DFT results

lithium orthophosphate (Li<sub>3</sub>PO<sub>4</sub>) (space group P-3m1, No. 164)
functional: LDA
remark: doubtful
hole mass (harmonic mean over directions): 3.103 m_e

HgCu<sub>2</sub>SiSe<sub>4</sub> (space group I-42m, No. 121)
functional: GGA-PBEsol
lowest optical phonon at the zone centre (negative if imaginary): 34.38 cm⁻¹

Mo<sub>6</sub>Ge<sub>2</sub>P (space group P-62m, No. 189), on the lattice of V6Ge2P
functional: GGA-PBEsol
resistivity from phonons at 300 K (in the basal plane): 118.2 μΩ cm
resistivity from phonons at 300 K (along c): 32.99 μΩ cm
electron-phonon coupling constant λ: 0.792
electrons' mean free path at 300 K: 2.314 nm

Ni<sub>3</sub>Cu<sub>2</sub>La (space group P6/mmm, No. 191)
functional: LDA
volume: 13.8 Å³ per atom

CdTi<sub>4</sub>C<sub>2</sub>P (space group P-6m2, No. 187)
functional: r²SCAN+SOC
calculated band gap: 0.00 eV

Zn<sub>3</sub>MgSe<sub>2</sub>Te<sub>2</sub> (space group P3m1, No. 156)
functional: HSE
volume: 27.1 Å³ per atom

half-Heusler RuZrTe
functional: WC
hole mass (harmonic mean over directions): 0.714 m_e

Ga<sub>2</sub>InRu<sub>6</sub>Nb<sub>3</sub> (space group Immm, No. 71)
functional: GGA-PBEsol
density of states within about 0.4 eV of the Fermi level: 0.163 states/eV per atom
shear modulus (Hill average): 113.3 GPa
Young's modulus (Hill average): 294.9 GPa
highest zone-centre vibration of the computed cell: 245.8 cm⁻¹
energy of mixing from NbRu2Ga and NbRu2In in the Fm-3m structure: 8.275 meV/atom
Poisson's ratio (Hill average): 0.301

Ti<sub>2</sub>N<sub>2</sub>O (space group I4/mmm, No. 139)
functional: PET-MAD-S 1.6 (machine-learned potential)
shear modulus (Hill average): 45.63 GPa
Young's modulus (Hill average): 125.1 GPa
elastic constant C11: 194.2 GPa
elastic constant C12: 166.4 GPa
elastic constant C13: 115.1 GPa
elastic constant C33: 275.2 GPa

MgKRbGeO<sub>4</sub> (space group I-4, No. 82)
functional: LDA
bulk modulus: 63 GPa

AlGaBeTe<sub>4</sub> (space group I-4, No. 82), -0.8% biaxial strain in the (001) plane
functional: HSE
calculated band gap: 1.67 eV

Rh<sub>2</sub>Ru (space group I4/mmm, No. 139)
functional: PET-MAD-S 1.6 (machine-learned potential)
volume: 13.6 Å³ per atom